Computed values

Crystal  Space group  System  lab value  Functional  Result
wurtzstannite Cu$_{2}$ZnSnS$_{4}$  -  -  Cu2ZnSnS4 (I-4): hole mobility 0.1 cm²/(V s) (5e+19 carriers per cm³)  AMSET without the carriers' screening of phonons (r2SCAN's bands fitted to HSE06's, with spin-orbit coupling)  AMSET-calculated hole mobility μ$_{h}$ at 300 K 66 cm²/(V s); Seebeck coefficient calculated with AMSET at 300 K and a hole concentration of 10¹⁹ cm⁻³ 301 μV/K; hole mobility μ$_{h}$ at 300 K along the second-highest-mobility axis (AMSET) 33 cm²/(V s); polar optical phonon scattering rate of holes in the pure crystal at 300 K 28.2 per ps; relative contribution of polar optical phonons to hole scattering in the pure crystal at 300 K 92 %; hole conductivity σ$_{p}$ from AMSET (10¹⁹ holes/cm³, 300 K) 47 S/cm
CuGa2AsTe2  I-4m2  temperature: 300, bands: hse06, carriers: holes, doping: 19  -  AMSET without the carriers' screening of phonons (r2SCAN's bands fitted to HSE06's, with spin-orbit coupling)  AMSET-calculated hole mobility μ$_{h}$ at 300 K 462 cm²/(V s); hole mobility μ$_{h}$ at 300 K along the second-highest-mobility axis (AMSET) 535 cm²/(V s); relative contribution of polar optical phonons to hole scattering in the pure crystal at 300 K 92 %; polar optical phonon scattering rate of holes in the pure crystal at 300 K 10.5 per ps; μ$_{p}$ from AMSET at 300 K and 10¹⁹ holes/cm³ 150 cm²/(V s); hole conductivity σ$_{p}$ from AMSET (10¹⁹ holes/cm³, 300 K) 241 S/cm
HgBeSe$_{2}$  I$\bar{4}$2d  temperature: 300, carriers: holes, doping: 19  -  AMSET in r2SCAN with spin-orbit coupling  AMSET-calculated hole mobility μ$_{h}$ at 300 K 19 cm²/(V s); Seebeck coefficient calculated with AMSET at 300 K and a hole concentration of 10¹⁹ cm⁻³ 281 μV/K; AMSET power factor S²σ at optimal hole doping at 300 K 15.3 μW/(cm K²)
Ta$_{2}$Pt$_{3}$Se$_{8}$  Pbam  -  -  AMSET without the carriers' screening of phonons (r2SCAN's bands fitted to HSE06's, with spin-orbit coupling)  AMSET-calculated hole mobility μ$_{h}$ at 300 K 28 cm²/(V s); AMSET power factor S²σ at optimal hole doping at 300 K 7.5 μW/(cm K²); Seebeck coefficient calculated with AMSET at 300 K and a hole concentration of 10¹⁹ cm⁻³ 369 μV/K; maximum p-type thermoelectric figure of merit at 300 K (assumed κ$_{L}$) 0.21; hole mobility μ$_{h}$ at 300 K along the second-highest-mobility axis (AMSET) 29 cm²/(V s); polar optical phonon scattering rate of holes in the pure crystal at 300 K 48.2 per ps
Ag2SiTe2Se  Cmc21  temperature: 300, bands: hse06, carriers: holes, doping: 19  -  AMSET without the carriers' screening of phonons (r2SCAN's bands fitted to HSE06's, with spin-orbit coupling)  AMSET-calculated hole mobility μ$_{h}$ at 300 K 40 cm²/(V s); hole mobility μ$_{h}$ at 300 K along the second-highest-mobility axis (AMSET) 27 cm²/(V s); relative contribution of polar optical phonons to hole scattering in the pure crystal at 300 K 87 %; polar optical phonon scattering rate of holes in the pure crystal at 300 K 47.5 per ps; μ$_{p}$ from AMSET at 300 K and 10¹⁹ holes/cm³ 27 cm²/(V s); hole conductivity σ$_{p}$ from AMSET (10¹⁹ holes/cm³, 300 K) 44 S/cm
AlSe  P6$_{3}$/mmc  -  -  AMSET without the carriers' screening of phonons (r2SCAN's bands fitted to HSE06's, with spin-orbit coupling)  AMSET-calculated hole mobility μ$_{h}$ at 300 K 89 cm²/(V s); AMSET power factor S²σ at optimal hole doping at 300 K 5.7 μW/(cm K²); Seebeck coefficient calculated with AMSET at 300 K and a hole concentration of 10¹⁹ cm⁻³ 277 μV/K; maximum p-type thermoelectric figure of merit at 300 K (assumed κ$_{L}$) 0.15; hole mobility μ$_{h}$ at 300 K along the second-highest-mobility axis (AMSET) 19 cm²/(V s); polar optical phonon scattering rate of holes in the pure crystal at 300 K 30.6 per ps
chalcopyrite BeSnP$_{2}$  -  temperature: 300, bands: hse06, carriers: holes, doping: 19  -  AMSET (r2SCAN's bands fitted to HSE06's, with spin-orbit coupling)  AMSET-calculated hole mobility μ$_{h}$ at 300 K 307 cm²/(V s); hole mobility μ$_{h}$ at 300 K along the second-highest-mobility axis (AMSET) 315 cm²/(V s); relative contribution of polar optical phonons to hole scattering in the pure crystal at 300 K 91 %; polar optical phonon scattering rate of holes in the pure crystal at 300 K 13.0 per ps; μ$_{p}$ from AMSET at 300 K and 10¹⁹ holes/cm³ 144 cm²/(V s); hole conductivity σ$_{p}$ from AMSET (10¹⁹ holes/cm³, 300 K) 231 S/cm
chalcopyrite MgGeP$_{2}$  -  -  -  AMSET without the carriers' screening of phonons (r2SCAN's bands fitted to HSE06's, with spin-orbit coupling)  AMSET-calculated hole mobility μ$_{h}$ at 300 K 303 cm²/(V s); AMSET power factor S²σ at optimal hole doping at 300 K 9.7 μW/(cm K²); Seebeck coefficient calculated with AMSET at 300 K and a hole concentration of 10¹⁹ cm⁻³ 199 μV/K; maximum p-type thermoelectric figure of merit at 300 K (assumed κ$_{L}$) 0.18; hole mobility μ$_{h}$ at 300 K along the second-highest-mobility axis (AMSET) 200 cm²/(V s); polar optical phonon scattering rate of holes in the pure crystal at 300 K 11.8 per ps